1. 1T-VCl2: revPBE (remark: it relaxed far from the starting structure) formation enthalpy -1.17 eV/atom [measured: formation enthalpy -110 kcal/mol (CdI2 type, 298 K)]